Computed values

HSE06 predicts that Sn_Si-Te_Si in silicon (Si) (charge +1, spin 1/2, about C3v symmetry, nucleus: Si with 4 Si at 2.35 to 2.36 Å, 5.76 Å from the atom with the most spin, mean of 6 alike) (remark: probably depends on the cell's size; the isotropic part lacks core polarization) has a ²⁹Si a_iso of -19.4 MHz and an anisotropic part b of the silicon-29 hyperfine interaction (where A∥ = a + 2b) of -0.35 MHz.
HSE06 gives P on Si's site next to vanadium (V, which isn't a vacancy) on Si's site in 4H-SiC [P63mc] (4H polytype, charge 0, spin 1, on the quasi-cubic site of Si and the quasi-cubic site of Si, about C1 symmetry, nucleus: Si with 4 C at 1.85 to 1.90 Å, 3.04 Å from the atom with the most spin) (remark: the isotropic part lacks core polarization) a ²⁹Si a_iso of -15.8 MHz and an anisotropic part b of the silicon-29 hyperfine interaction (where A∥ = a + 2b) of -0.85 MHz.
HSE06 predicts that Hf_Si-O_N in beta-silicon nitride (charge 0, spin 1/2, on the N site with 3 Si at a mean 1.73 Å, about Cs symmetry, nucleus: Si with 4 N at 1.73 to 1.74 Å, 4.64 Å from the atom with the most spin) (remark: this charge is never the stable one; the isotropic part lacks core polarization) has a ²⁹Si a_iso of -43.3 MHz and an anisotropic part b of the silicon-29 hyperfine interaction (where A∥ = a + 2b) of -2.51 MHz.